TiCuAu in I4mm
functional: LDA
electronic density of states near the Fermi level (within about 0.2 eV): 0.731 states/eV per atom
mean Fermi velocity ⟨vF⟩: 1.428 10⁵ m/s
largest atomic spin magnetic moment: 0.000 μB

Hf3CO2 in No. 71
functional: r²SCAN
minimum optical phonon frequency ω_min at the Γ point (imaginary modes negative): 85.37 1/cm

PtRh2 in No. 164, on the lattice of PtPd2
functional: HSE
calculated energy gap: 0.00 eV

NbNiPd in No. 107
functional: GGA-PBEsol
remark: doubtful: differences from other cells or methods may come from unequal k-meshes, smearings or other settings
minimum optical phonon frequency ω_min at the Γ point (imaginary modes negative): 160.9 1/cm

Cd2SnSiAs4 in No. 121
functional: MACE-MPA-0 (machine-learned potential)
elastic tensor component C44: 24.09 GPa
Poisson's ratio (Hill): 0.361
isotropic aggregate VP: 3.837 km s⁻¹
transverse sound velocity vt of the polycrystalline aggregate: 1.788 km s⁻¹
θD from elastic constants: 199.4 K

LuMgNO in P4/mmm, on the lattice of LuFeNO
functional: HSE
calculated energy gap: 2.25 eV

CrFe2Ni in No. 123, at 2.5 GPa
functional: GGA-PBEsol
remark: doubtful
minimum optical phonon frequency ω_min at the Γ point (imaginary modes negative): 185.2 1/cm

Zr2CuAs4 in P-4m2
functional: LDA
calculated energy gap: 0.00 eV

RbInO2 in R3m
functional: GGA-PBEsol
elastic tensor component C33: 184.9 GPa
elastic tensor component C44: 24.27 GPa
Poisson's ratio (Hill): 0.303
isotropic aggregate VP: 4.869 km s⁻¹
transverse sound velocity vt of the polycrystalline aggregate: 2.588 km s⁻¹
θD from elastic constants: 345.5 K

Al2B4N5P in No. 146
functional: GGA-PBEsol
total (electronic + ionic) dielectric constant: 10.3

MgPd5 in No. 65, at 3 GPa
functional: GGA-PBEsol
electronic density of states near the Fermi level (within about 0.2 eV): 1.015 states/eV per atom

IrPtNiSi3 in No. 160
functional: GGA-PBEsol
elastic tensor component C33: 229.2 GPa
elastic tensor component C44: 53.69 GPa
Poisson's ratio (Hill): 0.414
isotropic aggregate VP: 4.438 km s⁻¹
transverse sound velocity vt of the polycrystalline aggregate: 1.702 km s⁻¹
θD from elastic constants: 234.7 K